DFT results

We ran r²SCAN+D3(BJ) on ZnSb2 (#96) (remark: doubtful: it includes the strain energy of another functional's geometry) and found that its E_f is -0.04 eV per atom. We ran LDA on Li3SbO4 (#13) (remark: doubtful: it includes the strain energy of another functional's geometry) and found that its E_f is -2.11 eV per atom. When Ta2AgF12 (#2) is calculated with LDA, the E_f is -3.09 eV per atom. We ran r²SCAN+rVV10 on Cu2Bi2O2SSe (#99) and found that its E_f is -0.80 eV per atom.